Calculated properties

CHCHCC* on Rh(100) by optB88-vdW//rev-vdW-DF2 (remark: the same calculation in rev-vdW-DF2 missed its lab check) → formation energy referenced to gas-phase CH4 and H2 4.02 eV